Calculated properties

DFT-HSE06 gives a nearest-neighbor Liᵢ–Ba_Hf pair in monoclinic HfO₂ (space group P2₁/c) (charge 0, spin 1/2, about C1 symmetry, nucleus: Hf with 7 O at 2.02 to 2.22 Å, 2.17 Å from the atom with the most spin) (remark: this charge is never the stable one; the isotropic part lacks core polarization) a ¹⁷⁷Hf A-tensor eigenvalue of smallest magnitude of -10.3 MHz, a ¹⁷⁷Hf A-tensor eigenvalue of intermediate magnitude of -10.4 MHz and a ¹⁷⁷Hf principal hyperfine coupling constant (largest in magnitude) of -12.1 MHz.
DFT-HSE06 predicts that a nearest-neighbor Hf_Si–Hf_Si pair in beta-Si₃N₄ (charge -1, spin 1/2, about C1 symmetry, nucleus: Hf with 5 N at 1.98 to 2.79 Å, part of the defect and with the most spin, mean of 2 alike) (remark: hardly checked against measurements for such a metal; the orbital term is left out, and may be large; the isotropic part lacks core polarization) has a ¹⁷⁷Hf A-tensor eigenvalue of smallest magnitude of 16.2 MHz, a ¹⁷⁷Hf A-tensor eigenvalue of intermediate magnitude of 24.7 MHz and a ¹⁷⁷Hf principal hyperfine coupling constant (largest in magnitude) of 69.4 MHz.
DFT-HSE06 predicts that a nearest-neighbor Y_Hf–Ta_Hf pair in ordered Hf₀.₅Zr₀.₅O₂ (space group Pc) (polar orthorhombic phase, Hf and Zr in alternate (001) planes, charge +1, spin 1/2, about C1 symmetry, nucleus: Hf with 7 O at 2.09 to 2.28 Å, 2.12 Å from the atom with the most spin) (remark: a lower, rearranged state exists; the isotropic part lacks core polarization) has a ¹⁷⁷Hf A-tensor eigenvalue of smallest magnitude of -15.8 MHz, a ¹⁷⁷Hf A-tensor eigenvalue of intermediate magnitude of -16.2 MHz and a ¹⁷⁷Hf principal hyperfine coupling constant (largest in magnitude) of -17.5 MHz.
DFT-HSE06 predicts that B on Si's site next to P on Si's site in HfSiO4 (space group I41/amd) (charge +1, spin 1/2, about Cs symmetry, nucleus: Hf with 8 O at 2.09 to 2.36 Å, 2.36 Å from the atom with the most spin) (remark: the isotropic part lacks core polarization) has a ¹⁷⁷Hf A-tensor eigenvalue of smallest magnitude of -9.93 MHz, a ¹⁷⁷Hf A-tensor eigenvalue of intermediate magnitude of -10.2 MHz and a ¹⁷⁷Hf principal hyperfine coupling constant (largest in magnitude) of -11.6 MHz.
DFT-HSE06 predicts that a nearest-neighbor Hf_Si–F_O pair in α-quartz SiO₂ (space group P3₂21) (charge 0, spin 1/2, about C1 symmetry, nucleus: Hf with 3 O at 1.91 to 1.92 Å and 1 F at 1.99 Å, part of the defect, 2.94 Å from the atom with the most spin) (remark: this charge is never the stable one; the isotropic part lacks core polarization) has a ¹⁷⁷Hf A-tensor eigenvalue of smallest magnitude of 140 MHz, a ¹⁷⁷Hf A-tensor eigenvalue of intermediate magnitude of 142 MHz and a ¹⁷⁷Hf principal hyperfine coupling constant (largest in magnitude) of 191 MHz.